Calculated properties

According to RPBE//rev-vdW-DF2, the elementary step (CH3)3CN* + * → CH3C(CH2)(CH3)N* + H* on Al3Ta(110) with Al termination has a forward barrier E_a,fwd, referenced to the adsorbed reactant of 2.02 eV.
At the rev-vdW-DF2 level, cyclo[C(CHCH)CHCHCHCH] adsorbed on Rh(111) shows a closest C(ads)–Rh(surf) contact of 2.01 angstrom and a longest C-C bond length in the adsorbate of 1.48 angstrom.